Y3NbO7 in P-1 by DFT (r2SCAN) → Froehlich coupling parameter of the electron polaron 4.56, polaronic binding energy of a conduction electron 343 meV, average energy of the polar longitudinal-optic modes 70 meV
orthorhombic Ca2Si by DFT (r2SCAN) → Froehlich coupling parameter of the electron polaron 0.476, polaronic binding energy of a conduction electron 15 meV, polaron effective mass m*p (electron) 0.31 m0, Fröhlich electron-phonon coupling parameter for holes 0.683, binding energy of the hole polaron 22 meV, hole effective mass including the polaron correction 0.57 m0
PtIn6Ge2O9 in Fm-3m by DFT (r2SCAN) → Froehlich coupling parameter of the electron polaron 0.686, polaronic binding energy of a conduction electron 37 meV, polaron effective mass m*p (electron) 0.19 m0, average energy of the polar longitudinal-optic modes 53 meV
Sr4BiNTe in I4mm by r2SCAN+rVV10 and r2SCAN → Froehlich coupling parameter of the electron polaron 1.13, polaronic binding energy of a conduction electron 30 meV, polaron effective mass m*p (electron) 0.39 m0, Fröhlich electron-phonon coupling parameter for holes 1.64, binding energy of the hole polaron 44 meV, hole effective mass including the polaron correction 0.99 m0
Na2SO3 in P-3 by DFT (r2SCAN) → Froehlich coupling parameter of the electron polaron 5.26, polaronic binding energy of a conduction electron 268 meV, polaron effective mass m*p (electron) 6.5 m0, Fröhlich electron-phonon coupling parameter for holes 9.77, average energy of the polar longitudinal-optic modes 47 meV
Sr2Se3 in C2/c by r2SCAN+rVV10 and r2SCAN → Froehlich coupling parameter of the electron polaron 2.12, polaronic binding energy of a conduction electron 46 meV, polaron effective mass m*p (electron) 0.92 m0, average energy of the polar longitudinal-optic modes 20 meV
ScInSeS in R3m by DFT (r2SCAN) → Froehlich coupling parameter of the electron polaron 1.50, polaronic binding energy of a conduction electron 37 meV, polaron effective mass m*p (electron) 0.75 m0, Fröhlich electron-phonon coupling parameter for holes 1.15, binding energy of the hole polaron 28 meV, hole effective mass including the polaron correction 0.43 m0
18H-SiC in P3m1 by DFT (r2SCAN) → Froehlich coupling parameter of the electron polaron 0.474, polaronic binding energy of a conduction electron 58 meV, polaron effective mass m*p (electron) 0.61 m0, average energy of the polar longitudinal-optic modes 121 meV
FeAsP in Pmn21 by DFT (r2SCAN) → Froehlich coupling parameter of the electron polaron 0.375, polaronic binding energy of a conduction electron 18 meV, polaron effective mass m*p (electron) 1.4 m0, average energy of the polar longitudinal-optic modes 47 meV
YRhTe in F-43m by DFT (r2SCAN) → Froehlich coupling parameter of the electron polaron 0.139, polaronic binding energy of a conduction electron 3.2 meV, polaron effective mass m*p (electron) 0.17 m0, Fröhlich electron-phonon coupling parameter for holes 0.172, binding energy of the hole polaron 4.0 meV, hole effective mass including the polaron correction 0.24 m0
TiSn7O16 in Immm by DFT (r2SCAN) → Froehlich coupling parameter of the electron polaron 1.21, polaronic binding energy of a conduction electron 90 meV, polaron effective mass m*p (electron) 0.34 m0, Fröhlich electron-phonon coupling parameter for holes 2.86, binding energy of the hole polaron 217 meV, hole effective mass including the polaron correction 2.9 m0
rhombohedral LaWN3 by DFT (r2SCAN) → Froehlich coupling parameter of the electron polaron 0.991, polaronic binding energy of a conduction electron 71 meV, polaron effective mass m*p (electron) 1.0 m0, Fröhlich electron-phonon coupling parameter for holes 1.27, binding energy of the hole polaron 92 meV, hole effective mass including the polaron correction 1.8 m0